Calculated properties

NH2/NH-terminated β-Si3N4(0001) (6.0 NH2 nm⁻², 6.0 NH nm⁻²), band of the antisymmetric Si-N stretch of NH bonded to two Si (one mode per cell) at the reacting site before the step N-H* + Hf(NEtMe)4 → N-Hf(NEtMe)3* + HNEtMe, computational cell 1.5 nm² in area by r2SCAN+rVV10 → d_avg of the bonds involved in the stretching mode 1.709 angstrom, interatomic force constant along the bond axis, from the Cartesian Hessian 20.4 eV/Å²
α-cristobalite SiO2(101) with 4.9 single silanols per nm², band of the O-H stretch of hydrogen-bonded OH bonded to Si (one mode per cell) at the reacting site after the step O-HfCl3* + NH3 → O-HfCl2(NH2)* + HCl (earlier: HfCl4 binds at O-H and loses Cl as HCl), 1.6 nm² cell by rev-vdW-DF2 (remark: the product may have lower forms) → d_avg of the bonds involved in the stretching mode 1.010 angstrom
(2×1)-reconstructed Si(100) surface with each dimer atom capped by a single H, band of the Si-H stretch of SiH bonded to three Si (2 modes per cell) at the reacting site before the step Si-H* + HfCp(NMe2)3 → Si-Hf(C5H5)(NMe2)2* + HNMe2, computational cell 1.2 nm² in area by DFT-PBEsol → d_avg of the bonds involved in the stretching mode 1.506 angstrom
hydroxyl-terminated monoclinic HfO2(-111) with 2.3 terminal and 2.3 bridged OH per nm², band of the O-H stretch of hydrogen-bonded OH bonded to two Hf (the higher in wavenumber of 2 such; one mode per cell) at the reacting site after the step O-H* + MoO2Cl2 → O-MoO2Cl* + HCl, computational cell 1.3 nm² in area by rev-vdW-DF2 (remark: the product may have lower forms) → d_avg of the bonds involved in the stretching mode 0.981 angstrom
clean Si0.5Ge0.5(001)-2×1, band of the Si-H stretch of SiH bonded to Ge and two Si (one mode per cell) at the reacting site after the step AsH3(g) → AsH2* + H* (at the two atoms of one dimer (bare Si and bare Si)), 2.5 nm² cell by r2SCAN+rVV10 (remark: the product may have lower forms) → d_avg of the bonds involved in the stretching mode 1.491 angstrom, interatomic force constant along the bond axis, from the Cartesian Hessian 16.2 eV/Å²
Cu(111) with no preadsorbed species, band of the Cu-S stretch of S bonded to C and two Cu (mixed with the skeletal bend at S bonded to C and two Cu; skeletal bend at CH2 bonded to C and S; one mode per cell) at the reacting site after the step EtSH → SEt* + H* (EtSH dissociates at a bond to H), computational cell 0.9 nm² in area by rev-vdW-DF2 (remark: the product may have lower forms) → d_avg of the bonds involved in the stretching mode 2.265 angstrom
hydroxyl-covered (0001) face of alpha-Al2O3 with 15.3 bridged OH groups/nm², band of the antisymmetric Mo-F stretch of F bonded to Mo (mixed with the bend of OH bonded to two Al; the lower in wavenumber of 2 such; one mode per cell) at the reacting site after the step O-H* + MoF6 → O-MoF5* + HF, computational cell 1.4 nm² in area by rev-vdW-DF2 (remark: the product may have lower forms) → d_avg of the bonds involved in the stretching mode 1.895 angstrom
AlN(0001) with Al on-top site coverages θ(OH) = 0.75 and θ(H2O) = 0.25, band of the O-H stretch of hydrogen-bonded OH2 bonded to Al (the 3rd highest in wavenumber of 6 such; one mode per cell), computational cell 1.0 nm² in area by r2SCAN+rVV10 (remark: the slab has an unscreened polarization field) → d_avg of the bonds involved in the stretching mode 1.009 angstrom, d(H···O) 1.70 angstrom